Calculated properties

crystal & symmetry & case & functional & remark & E_f [eV per atom] \\
\hline
ZrScCu & P4/nmm & - & GGA-PBEsol & - & -0.12 \\
Ag₂PdSe & Cmcm & - & MACE-MPA-0 (machine-learned potential) & - & -0.12 \\
Sr2IrCd2 & C2/m & - & MACE-MPA-0 (machine-learned potential) & - & -0.27 \\
Pd₄Hf₃Si₄ & Immm & - & r²SCAN & - & -0.86 \\
Pt₂CrW & Cmmm & - & SevenNet-l3i5 (machine-learned potential) & not the ground state & -0.26 \\
GeSiO₄ & F4̄3m & - & r²SCAN & - & -2.30 \\
Zn₂Ni₄Ti₃Hf₃ & I4/mmm & I4/mmm order with 78% unlike pairs & GGA-PBEsol & - & -0.31 \\
HfCuGe & P63/mmc & - & r2SCAN+rVV10 & - & -0.50 \\